First-principles data

| crystal | symmetry | method | specific heat (300 K) [J/(g K)] |
|---|---|---|---|
| 2H-CuScO2 | P63/mmc | r²SCAN | 0.561 |